DD-PBE0 gives interstitial H in amorphous InGaZnO4 of low density (5.24 g/cm³) (168-atom sample no. 6) (remark: a learned potential made the glass; not checked against measurements; corrected for the glass's own relaxation) an Ec − E(+1/-1) between the ground-state sites of the two charge states (q = -1: hydride only) of -0.02 eV and an Ec − E(+1/-1), lowest-energy site for each charge state of 0.20 eV.